An O atom (bonded to 3 In; 2.58 Å from the defect) at interstitial H (charge -1; as a hydroxyl; nearest metals In at 2.6 Å, In at 2.6 Å, In at 2.8 Å, In at 2.9 Å and In at 3.0 Å) in amorphous InGaZnO_x (In/Ga/Zn molar ratio 10/1/1) was studied in r2SCAN (remark: not checked against measurements; a learned potential made the glass; it may ionize in a larger cell; metals trap two of the electrons, and in HSE06 such forms are almost never as stable as charge +1; includes a lasting rearrangement of the glass; without the cell's charged background, about 0.2 eV higher per unit of positive charge; with the core hole its sign may differ), where its initial-state oxygen 1s core-electron binding energy minus its mean value in the film without defects equals -0.15 eV and its initial-state O 1s core-level shift (CLS) from the same atom's binding energy in the pristine structure equals -0.67 eV.

Within CCSD(T)//ωB97X-D3(BJ), the gas-phase ion-pair formation e⁻ + SiH2(iBu) → SiH(iBu)⁺ + H⁻ + e⁻ (remark: not checked against measurements) is found to have an Eth (thermochemical, 0 K) of 10.03 eV.